Simulation summary

Calculations on an O atom (bonded to 2 In and 1 Zn; 3.81 Å from the defect) at interstitial H (charge +1; as a hydroxyl; nearest metals Ga at 2.5 Å, Ga at 2.6 Å, Zn at 2.6 Å, In at 2.7 Å and Ga at 2.9 Å) in amorphous InGaZnO₄ with a low mass density of 5.24 g cm⁻³ with HSE06 on r2SCAN geometries (remark: such values missed their lab check; a learned potential made the glass) yield a quadrupole coupling C_Q of ¹⁷O of 4.31 MHz.